Calculated properties

α-quartz GeO2 [P3121], S migration by the interstitial mechanism, path: the lowest for long-range travel along one line, charge 0 | HSE06 (remark: a rival form or path lies close; not checked against measurements) | minimum eigenvalue of ΔP_ij = P_ij(saddle) − ⟨P_ij(ground state)⟩, averaged over orientations, P being the elastic dipole tensor (positive for expansion) -3.9 eV | intermediate principal value of the saddle-point elastic dipole tensor relative to the orientation-averaged ground state (positive = expansive) -3.6 eV | ΔP_max, largest principal elastic dipole of the transition state after subtracting the orientation-averaged ground-state dipole (positive for dilatation of the crystal) 0.8 eV
zinc-blende GaAs [F-43m], Pd migration by the interstitial mechanism, path: the lowest for long-range travel, charge 0 | r²SCAN (remark: a rival form or path lies close; an unconfirmed saddle; this method missed its lab check) | minimum eigenvalue of ΔP_ij = P_ij(saddle) − ⟨P_ij(ground state)⟩, averaged over orientations, P being the elastic dipole tensor (positive for expansion) -3.6 eV | intermediate principal value of the saddle-point elastic dipole tensor relative to the orientation-averaged ground state (positive = expansive) -1.9 eV | ΔP_max, largest principal elastic dipole of the transition state after subtracting the orientation-averaged ground-state dipole (positive for dilatation of the crystal) -0.8 eV
monoclinic zirconia [No. 14], cobalt hopping between interstitial positions, path: the lowest for long-range travel along one line, charge +2 | r²SCAN (remark: a change of spin could lower the barrier; a rival form or path lies close; the supercell may bias an open shell's anisotropy; not checked against measurements) | minimum eigenvalue of ΔP_ij = P_ij(saddle) − ⟨P_ij(ground state)⟩, averaged over orientations, P being the elastic dipole tensor (positive for expansion) 4.5 eV | intermediate principal value of the saddle-point elastic dipole tensor relative to the orientation-averaged ground state (positive = expansive) 4.6 eV | ΔP_max, largest principal elastic dipole of the transition state after subtracting the orientation-averaged ground-state dipole (positive for dilatation of the crystal) 15.1 eV
Nb [Im-3m], Ru migration by the vacancy mechanism, path: the lowest for long-range travel, on Nb's site, paired with a vacancy of Nb | PBEsol (remark: a loosely converged saddle; an unconfirmed saddle; this method missed its lab check) | minimum eigenvalue of ΔP_ij = P_ij(saddle) − ⟨P_ij(ground state)⟩, averaged over orientations, P being the elastic dipole tensor (positive for expansion) -2.0 eV | intermediate principal value of the saddle-point elastic dipole tensor relative to the orientation-averaged ground state (positive = expansive) 2.5 eV | ΔP_max, largest principal elastic dipole of the transition state after subtracting the orientation-averaged ground-state dipole (positive for dilatation of the crystal) 2.5 eV